DFT results

Crystal  Space group  Case  Theory  Work function [eV]
tetragonal Ir2 Pt1 Zr1  P4/mmm  (221) surface  r²SCAN  4.49
rhombohedral C2 K1 S2 Zr3  R-3m  (0001) surface  r²SCAN  2.08
tetragonal Co1 Fe2 Mn1  I4/mmm  (112) surface  r²SCAN  4.78
CoRh2S4  C2/m  (100) surface, no spin  r2SCAN+rVV10  5.73